Calculated properties

Task: estimate the MACE-MPA-0 (machine-learned potential) result for ordered Ge0.9375Si0.0625 (No. 6) (under uniaxial strain of -4.5% in the [010] direction).
Answer: energy difference ΔE with respect to the unstrained lattice 18.16 meV/atom and tension-positive uniaxial stress -5.539 GPa

Task: estimate the PET-OMat-S+D3(BJ) (machine-learned potential) result for In6WO12 (No. 148) (+4.5% equibiaxial strain in (0001), other strain components zero).
Answer: energy difference ΔE with respect to the unstrained lattice 46.80 meV/atom and mean biaxial stress (tension positive) 11.67 GPa

Task: estimate the DFT (PBE) result for LaLuAl2O6 (No. 121) (+3% equibiaxial strain in (001), other strain components zero).
Answer: energy difference ΔE with respect to the unstrained lattice 21.98 meV/atom and mean biaxial stress (tension positive) 10.13 GPa

Task: estimate the PET-OMat-S (machine-learned potential) result for zircon-type LaVO4 (+1% isotropic strain within the (100) plane).
Answer: energy difference ΔE with respect to the unstrained lattice 2.429 meV/atom and mean biaxial stress (tension positive) 2.422 GPa

Task: estimate the PET-OMat-S (machine-learned potential) result for LuAu3Al7 (No. 167) (uniaxially strained by +1% along [11-20], zero transverse strain).
Answer: energy difference ΔE with respect to the unstrained lattice 0.932 meV/atom and tension-positive uniaxial stress 1.652 GPa

Q: What does DFT (PBEsol) give for tetragonal SrC2 (I4/mmm) (+1% uniaxial strain along [001])?
A: The energy difference ΔE with respect to the unstrained lattice is 0.936 meV/atom and the tension-positive uniaxial stress is 1.779 GPa.

Q: What does PET-MAD-S 1.6 (machine-learned potential) give for Ti3CoPd2Ge3 (No. 38) (under uniaxial strain of +2% in the [001] direction)?
A: The energy difference ΔE with respect to the unstrained lattice is 2.903 meV/atom and the tension-positive uniaxial stress is 2.807 GPa.

Task: estimate the PET-OMat-S (machine-learned potential) result for FeTeSe (No. 31) (-1% isotropic strain within the (001) plane).
Answer: energy difference ΔE with respect to the unstrained lattice 3.013 meV/atom and mean biaxial stress (tension positive) -2.587 GPa

Task: estimate the DFT (PBE) result for ordered PbS0.75Se0.125Te0.125 (No. 166) (under uniaxial strain of -1% in the [0001] direction).
Answer: energy difference ΔE with respect to the unstrained lattice 0.454 meV/atom and tension-positive uniaxial stress -0.488 GPa

Task: estimate the r2SCAN meta-GGA result for AlBNAs (No. 160) (-2.25% equibiaxial strain in (0001), other strain components zero).
Answer: energy difference ΔE with respect to the unstrained lattice 18.07 meV/atom and mean biaxial stress (tension positive) -10.85 GPa

Task: estimate the PET-OMat-S (machine-learned potential) result for In2GaAs3 (No. 119) (-0.8% isotropic strain within the (001) plane).
Answer: energy difference ΔE with respect to the unstrained lattice 0.853 meV/atom and mean biaxial stress (tension positive) -0.621 GPa

Task: estimate the DFT (PBEsol) result for cooperite (PtS) (+1.5% equibiaxial strain in (001), other strain components zero).
Answer: energy difference ΔE with respect to the unstrained lattice 6.882 meV/atom and mean biaxial stress (tension positive) 3.886 GPa